{"compound": "ZrSiGe2S8", "space_group": "No. 71", "method": "MACE-MPA-0 (machine-learned potential)", "remark": "without LO-TO splitting", "ω_max(Γ) [cm-1]": 370}
{"compound": "Ag3NiAl4", "space_group": "No. 146", "method": "EAM (force field)", "volume [Å³ per atom]": 16.8}
{"compound": "FeNi5", "space_group": "No. 164", "method": "PET-OMat-S (machine-learned potential)", "remark": "without LO-TO splitting", "ω_max(Γ) [cm-1]": 300}
{"compound": "A15 V3Ge", "space_group": "Pm-3n", "system": "-4.5% biaxial strain in the (001) plane, other dimensions held", "method": "r2SCAN", "N(E) within ~0.2 eV of E_F [states/eV per atom]": 1.093, "energy relative to the unstrained structure [meV per atom]": 83.17, "average in-plane normal stress (+ tensile, − compressive) [GPa]": -25.06}
{"compound": "AgCuCl2", "space_group": "No. 160", "method": "PBE", "computed electronic band gap [eV]": 0.31}
{"compound": "In2Ga3P5", "space_group": "R3m", "method": "r2SCAN0", "computed direct band gap [eV]": 2.573, "lab value": "Ga0.6In0.4P (alloy, F-43m): band gap = 1.85 eV (approximate; 30-35 nm film made by In ion implantation of GaP(111) and annealing)"}
{"compound": "SnGe2Se3", "space_group": "No. 156", "method": "SevenNet-l3i5 (machine-learned potential)", "enthalpy of formation [eV atom⁻¹]": -0.29}
{"compound": "TlBr", "space_group": "No. 216", "system": "on the lattice of TlCl", "method": "PBE", "remark": "without LO-TO splitting", "ω_max(Γ) [cm-1]": 91, "lab value": "unstrained TlBr (Pm-3m): zone-centre TO phonon = 43 cm⁻¹ (table mostly at 300 K)"}